Simulation summary

## 4H-SiC, Mg_Si-Si_C, Si at the h site, C at the k site, total moment 2 μB for q = +2 and 1 μB for q = +1, metastable geometry for q = +2
DD-r2SCAN results
remark: it has rearranged away from the named sites; one charge is never the lowest (negative U); from an extrapolated curve; such barriers missed their lab check, and real ones can be far lower
classical barrier for electron capture at charge state +2 (configuration-coordinate diagram): 1.72 eV

## wurtzite GaN (P63mc), Sn on Ga's site next to interstitial H, net spin 1 μB at charge +1 and 0 μB at charge 0, in a metastable form at charge 0
DD-r2SCAN results
remark: one charge is never the lowest (negative U); such barriers missed their lab check, and real ones can be far lower
classical barrier for electron capture at charge state +1 (configuration-coordinate diagram): 0.07 eV
Marcus electron-capture barrier, q = +1: 0.07 eV
hole capture barrier Eb (classical, CCD, initial charge state q = 0): 1.01 eV
Marcus-theory energy barrier to hole capture, initial charge 0: 0.71 eV

## ordered Hf₀.₅Zr₀.₅O₂ (Pc), Mg_Hf-Vac_O, O site, 2 Hf + 1 Zr neighbours at a mean 2.11 Å, net moment 1 μB at charge +1 and 0 μB at charge 0
HSE06 results
remark: one charge is never the lowest (negative U); the host also self-traps holes; from an extrapolated curve; such barriers missed their lab check, and real ones can be far lower
hole capture barrier Eb (classical, CCD, initial charge state q = 0): 0.06 eV
Marcus-theory energy barrier to hole capture, initial charge 0: 0.06 eV

## HfO₂ (hafnium oxide) (Pca2₁), Al_Hf, total magnetic moment 1 μB for q = 0 and 0 μB for q = -1
r²SCAN results
remark: the same atoms are lower as another defect; such barriers missed their lab check, and real ones can be far lower
classical barrier for electron capture at charge state 0 (configuration-coordinate diagram): 1.79 eV

## Si2N2O (Cmc21), P on Si's site, net spin 1 μB at charge 0 and 0 μB at charge -1
DD-r2SCAN results
remark: one charge is never the lowest (negative U); it has rearranged away from the named sites; one vibration describes it poorly; such barriers missed their lab check, and real ones can be far lower
classical barrier for electron capture at charge state 0 (configuration-coordinate diagram): 0.17 eV
Marcus electron-capture barrier, q = 0: 0.02 eV
Marcus-theory energy barrier to hole capture, initial charge -1: 0.42 eV

## quartz (SiO₂) (P3₂21), N_O-Liᵢ, total magnetization (μB): 1 for q = -1, 0 for q = -2, metastable minimum for q = -1
DD-r2SCAN results
remark: one charge is never the lowest (negative U); the pair isn't bound at some charges; one vibration describes it poorly; such barriers missed their lab check, and real ones can be far lower
classical barrier for electron capture at charge state -1 (configuration-coordinate diagram): 0.67 eV
Marcus electron-capture barrier, q = -1: 0.05 eV

## monoclinic ZrO₂, N_O, 3-fold Zr-coordinated O site, mean distance 2.09 Å, total magnetic moment 1 μB for q = +4 and 0 μB for q = +3, metastable configuration for q = +4
HISS results
remark: it has rearranged away from the named sites; one charge is never the lowest (negative U); the spin is unsure; such barriers missed their lab check, and real ones can be far lower
classical barrier for electron capture at charge state +4 (configuration-coordinate diagram): 1.69 eV
Marcus electron-capture barrier, q = +4: 1.29 eV

## diamond cubic Si (Fd-3m), B on Si's site next to interstitial Si, net spin 1 μB at charge 0 and 0 μB at charge -1
HISS results
remark: one charge is never the lowest (negative U); from an extrapolated curve; such barriers missed their lab check, and real ones can be far lower
hole capture barrier Eb (classical, CCD, initial charge state q = -1): 0.64 eV